Simulation summary

When W impurity at the bcc-Mo Σ11(332)[1-10] STGB (one solute atom per 0.93 nm²) is calculated with r2SCAN (remark: this method missed its lab check), the E_seg at the most favorable segregation site, relative to a substitutional site in bulk Mo (negative if bound) is 0.01 eV.